At the DFT (r2SCAN) level, Y2ScO3Br3 (space group C2/m) shows a calculated smallest direct band-gap energy Eg,dir of 4.44 eV.
At the r²SCAN+rVV10 level, the (110) surface of Pa3In (space group I4/mmm) shows a surface energy σ of 1.86 J/m2.